Simulation summary

GGA-PBEsol predicts that the (11-20) surface of Cs2K2HgSb2 (space group R-3m) (9.1 Å film) has a surface energy of 0.22 J/m2.

PET-OMat-S (machine-learned potential) gives W₄Mo₄Cr (space group Fmmm) a shear modulus (Hill average) of 123.4 GPa, a Young's modulus (Hill average) of 320.4 GPa, a Poisson's ratio (Hill average) of 0.298, a longitudinal speed of sound in a polycrystal of 5.557 km/s, a transverse speed of sound in a polycrystal of 2.981 km/s and an elastic Debye temperature of 397.0 K.

r2SCAN meta-GGA predicts that a (100)-oriented Cd₄MnS₄Se surface (space group I4̄) (slab thickness = 13.8 Å) has an ionization potential of 5.63 eV.

DFT-LDA gives ZrNbV₄Ir₂ (space group Pm) (remark: doubtful: it includes the strain energy of another functional's geometry) a formation energy of -0.37 eV/atom.

PET-MAD-S 1.6 (machine-learned potential) gives LaTiSb2 (space group P4/nmm) a lowest optical phonon at the zone centre (negative if imaginary) of 61.39 cm⁻¹.

r²SCAN+SOC predicts that Ag₅BiTe₆ (space group C2/m) has a density of states within about 0.4 eV of the Fermi level of 0.532 states/eV per atom.

PET-OMat-S (machine-learned potential) gives the (10-10) surface of CoNiGe (space group P-62m) (11.4 Å film) a surface energy of 1.77 J/m2.

PET-OMat-S (machine-learned potential) predicts that LaIrNi₂ (space group R3m) has an elastic constant C44 of 7.22 GPa and a Poisson's ratio (Hill average) of 0.363.